PbNb2C [P63/mmc]; OFR2; ΔH_f: -0.39 eV/atom
CdAg8 [I4/mmm]; r2SCAN; mass per unit volume: 10.23 g cm⁻³; avg. NN distance r_NN: 2.901 angstrom; lattice parameter along the a axis: 8.766 angstrom; c: 4.119 angstrom; mean bond length between the Cd site and its 12 nearest neighbours: 2.930 angstrom